At the r2SCAN+rVV10 level, the band of the O-H stretch of weakly hydrogen-bonded OH bonded to Si (one mode per cell) at the reacting site before the step O-MoCl4* + H2O → O-MoCl3(OH)* + HCl (earlier: MoCl5 binds at O-H and loses Cl as HCl) on α-cristobalite SiO2(101) with 4.9 single silanols per nm² (1.6 nm² cell) (remark: not checked against measurements) shows an infrared intensity (per cell, field normal to the surface) of 9.3 km/mol.